DFT results

BaTiO3 [Amm2], Ni substituting for Ti, under +1% of biaxial strain in the (001) plane, 16.7% Ni by HSE06 -> calculated E_LUMO − E_HOMO 1.573 eV
In₆As₅Sb [P3m1, #156] by PBE -> calculated E_LUMO − E_HOMO 0.000 eV
Si₅C₃ [P4̄3m, #215], neutral C on the Si site (C_Si) (next to 4 Si), supercell of 32 atoms by PBE -> calculated E_LUMO − E_HOMO 0.000 eV
GaNbC₂ [P6₃mc, #186], neutral Nb self-interstitial (Nbᵢ), supercell of 32 atoms by PBE+rVV10L -> calculated E_LUMO − E_HOMO 0.000 eV
InN, C on the N site (C_N), -1.5% (0001) epitaxial strain, dopant fraction 1/18 by LDA -> calculated E_LUMO − E_HOMO 0.000 eV
ordered Cd₀.₂₅Zn₀.₇₅O [P3m1, #156], N on the O site (N_O) (site 3 of 8), substituted fraction x = 1/24 by r2SCAN+rVV10 -> calculated E_LUMO − E_HOMO 0.000 eV
NaInRe₂O₈ [I4̄, #82], N on the O site (N_O) (site 2 of 2), substituted fraction x = 1/16 by PBE -> calculated E_LUMO − E_HOMO 0.000 eV
ordered Ge₀.₀₆₂₅Si₀.₉₃₇₅ [Cm, #8], neutral Ge self-interstitial (Geᵢ), supercell of 48 atoms by PBEsol -> calculated E_LUMO − E_HOMO 0.000 eV
ordered In₀.₂₅Ga₀.₇₅N [P3m1, #156], C on the N site (C_N) (site 3 of 4), 25% C-doped by PBE+D3(BJ) -> calculated E_LUMO − E_HOMO 0.000 eV
S [P3₁21, #152], substitutional Sb atom (Sb_S), substituted fraction x = 1/27 by PBE0@PBE -> calculated E_LUMO − E_HOMO 2.326 eV, total spin magnetic moment of the cell 1 μB, largest local magnetic moment (spin contribution) 0.291 μB
Ga₆P₅As [Pmm2, #25], neutral vacancy on the P sublattice (V_P) (site 1 of 3), supercell of 24 atoms by PBEsol -> calculated E_LUMO − E_HOMO 0.000 eV
ordered InP₀.₅Sb₀.₅ [P3m1, #156], neutral Sb on the P site (Sb_P), supercell of 36 atoms by PBE -> calculated E_LUMO − E_HOMO 0.000 eV, calculated widest DOS gap near the Fermi level EF 0.227 eV
ordered Sn₀.₁₂₅Si₀.₈₇₅ [Pm, #6], neutral vacancy on the Sn sublattice (V_Sn), biaxial ε∥ = -1% in (001) ∥ {10-10}_hex of the parent lattice, cell size 32 atoms by LDA -> calculated E_LUMO − E_HOMO 0.000 eV
InS, Sb on the S site (Sb_S) in a sheet, 25% Sb-doped by PBEsol -> calculated E_LUMO − E_HOMO 0.000 eV
ordered In₀.₅Ga₀.₅N [P3m1, #156] by PBEsol -> calculated E_LUMO − E_HOMO 0.302 eV
ordered InAs₀.₇₅Sb₀.₂₅ [Amm2, #38] by PBE -> calculated E_LUMO − E_HOMO 0.018 eV